1. HgSWO6 (P-421m): rev-vdW-DF2 hole mass (harmonic mean over directions) 3.173 m_e
2. Ge4N4OS (Cm), -3% equibiaxial strain in (001), other strain components zero: DFT-LDA (remark: doubtful) hole mass (harmonic mean over directions) 2.342 m_e
3. LuLi2Cl5 (I4/m), uniaxially strained by -1.5% along [110]: WC (remark: doubtful) hole mass (harmonic mean over directions) 1.259 m_e
4. elpasolite Cs2LiLaCl6 (Fm-3m), +1.5% shear strain between [001] and [110]: vdW-DF-cx (remark: doubtful) hole mass (harmonic mean over directions) 1.797 m_e